| Compound | Symmetry | System | Theory | 50% quantile of the κL-weighted phonon frequency distribution for a 100 nm grain size [1/cm] | 90% quantile of the κL-weighted phonon frequency distribution for a 100 nm grain size [1/cm] |
|---|---|---|---|---|---|
| CuMgRhF₆ | No. 102 | at 300 kelvin | r2SCAN | 63 | 157 |
| WMoSeS₃ | No. 156 | at 300 kelvin | r2SCAN+rVV10 | 110 | 162 |